LDA run on tetragonal BaO2 (space group I4/mmm), (100) surface, 20.8 Å film (remark: doubtful: it includes the strain energy of another functional's geometry) finished: surface energy γ = 1.16 J m-2
r²SCAN run on C3 Hf6 N2 O1 (space group C2/m, No. 12), (100) face, 6.8 Å film finished: surface energy γ = 2.07 J m-2
r2SCAN+SOC run on Al1 Nb1 Rh1 Ru1 (space group P4mm, No. 99), (110) face, 8.5 Å film (remark: doubtful: it includes the strain energy of another functional's geometry) finished: surface energy γ = 2.19 J m-2
PET-OMAD-S (machine-learned potential) run on coldwellite (Pd₃Ag₂S), (001) face, 7.2 Å film finished: surface energy γ = 1.05 J m-2